First-principles data

scalar-relativistic LDA gives an isolated system of one neutral sodium atom and one neutral mercury atom (lowest state found, impact parameter b = 0, vs. E_cm) (remark: not checked against measurements) a r_min(E = 1000 eV) of 0.547 Å and a r_min(E = 3000 eV) of 0.3759 Å.
scalar-relativistic ωB97M-V gives an isolated system of one neutral hydrogen atom and one neutral ruthenium atom (lowest state found, impact parameter b = 0, vs. E_cm) (remark: not checked against measurements) a r_min(E = 1 eV) of 1.106 Å, a r_min(E = 3 eV) of 1.034 Å, a r_min(E = 10 eV) of 0.889 Å, a r_min(E = 30 eV) of 0.712 Å, a r_min(E = 100 eV) of 0.512 Å and a r_min(E = 300 eV) of 0.3422 Å.